Computed values

monoclinic Mg2Sn3O8 (space group C2/m, No. 12) by hybrid DFT (HSE06) => average distance from Sn to its 6 nearest neighbors 2.072 Å
orthorhombic SnSi3O8 (space group Immm, No. 71) by DFT-PBEsol => average distance from Sn to its 6 nearest neighbors 1.998 Å